Al₂MgNb₄O₁₀ (Pnnm)
functional: r2SCAN, at 300 K with vibrations
V(300 K) from r2SCAN with phonon contributions: 11.13 Å³ per atom

ordered Sn₀.₂Si₀.₈ (Cmcm)
functional: DFT (r2SCAN)
magnetic moment: 0.00 μ_B/atom

MgO (Fm3̄m)
functional: r2SCAN+rVV10
density ρ: 3.65 g/cc
ΔE vs. competing phases: -1591 meV atom⁻¹
cohesive energy: 5.37 eV per atom
observed: density = 3.58 g/cm³ (periclase, 298 K), cohesive energy = 1000 kJ/mol (not a direct heat of vaporisation)

AlBiO₆Te (P3̄1c), temperature: 300
functional: DFT (r2SCAN)
LTC in the direction of easiest heat flow at room temperature from the phonon Boltzmann equation at the r2SCAN level: 7.25 W/m·K
Tr(κL)/3 of the isotopically pure material at room temperature (BTE, r2SCAN functional): 6.56 W/m·K
4-phonon to total scattering rate ratio for heat-carrying modes (phonon BTE, r2SCAN, 300 K): 7.0 %
r2SCAN BTE mean free path Λ50 at 50% thermal conductivity accumulation at room temperature: 21.1 nm
κL along a at room temperature (BTE, r2SCAN): 7.25 W/m·K
lattice contribution to the thermal conductivity along b at room temperature (Boltzmann transport, r2SCAN meta-GGA): 7.25 W/m·K

Ag₄Al₈CaSi (P4mm)
functional: phonons alone in r2SCAN, at 300 K
electronic mean free path ℓ at room temperature from r²SCAN, with any spin–orbit coupling correction included: 11.2 nm
ρph(300 K) from r2SCAN with any SOC correction: 16.66 μΩ cm

Au₂PdSe₄Si (Ibam)
functional: r2SCAN+rVV10
modulus of rigidity: 12 GPa
Young's modulus of elasticity: 31 GPa

S₁₃V₇ (R3)
functional: DFT (r2SCAN)
formation energy from the elements: -1.06 eV per atom

Sc4SnS8 (C2/m), (001) surface
functional: DFT (r2SCAN)
surface formation energy: 0.39 J/m²

Cu₄K₂O₃ (I4/mmm)
functional: r2SCAN+U
compression modulus: 23 GPa

HfO₇P₂ (P2₁/c)
functional: HSEsol
calculated electronic band gap: 7.31 eV

LiSc₃Se₄ (I4/mmm)
functional: DFT (r2SCAN)
modulus of rigidity: 50 GPa
Young's modulus of elasticity: 122 GPa

Ge₂O₇Pb₂Sr(101̄1) surface (R3̄c)
functional: DFT (r2SCAN)
remark: perhaps lowered by a distortion
surface formation energy: 0.68 J/m²

OSSb₂Se (C2/m)
functional: HSE06+D3, of the electrons alone, at long wavelengths
birefringence: 0.517
refractive index n: 3.145

Ga₂MgP₄Si (I4̄2m)
functional: hybrid DFT (HSE06)
calculated minimum direct band gap: 2.18 eV
calculated band gap with SOC: 2.17 eV

TlCuZrSe3 (Cmcm), temperature: 900, bands: hse06, carriers: holes, doping: 19
functional: strained cells' stresses (r2SCAN)
longitudinal elastic modulus (AMSET input): 71 GPa

TiO2 (R-3)
functional: HSE06+D3
magnetic moment: 0.00 μ_B/atom

BNi₆Si₂(101̄0) surface (P6̄2m), spin-unpolarized
functional: DFT (r2SCAN)
work function Φ: 5.02 eV

K₂Se₅ (P2₁2₁2₁)
functional: hybrid DFT (HSE06)
calculated electronic band gap: 1.59 eV

Ca₇O₃₉Si₁₆ (P3̄)
functional: DFT (r2SCAN)
static k value: 5.8

CuS₂Sc (P3m1)
functional: r2SCAN+rVV10
formation energy from the elements: -1.50 eV per atom

As₈Ga₉N(102̄) surface (P1)
functional: r2SCAN+rVV10
surface formation energy: 0.81 J/m²

O₆RbTe₂ (P6₃mc)
functional: DFT (r2SCAN)
formation energy from the elements: -1.28 eV per atom

Ba₂MoO₅ (P2₁2₁2₁)
functional: DFT (r2SCAN)
magnetic moment: 0.00 μ_B/atom

Hf9Ti2Sn5O32 (P2)
functional: DFT (r2SCAN)
density ρ: 8.19 g/cc
ΔE vs. competing phases: 34 meV atom⁻¹
cohesive energy: 6.73 eV per atom